monoclinic ZrO2 (P21/c), vacancy of Zr, charge -3, spin 1/2, about C1 symmetry, nucleus: Zr with 7 O at 1.92 to 2.32 Å, 2.12 Å from the atom with the most spin; r2SCAN on HSE06 geometries (remark: this charge is never the stable one; the isotropic part lacks core polarization; in a test radical the isotropic part was over 25% off the all-electron value); b(⁹¹Zr) (axial hf coupling, A∥ = a + 2b) -1.47 MHz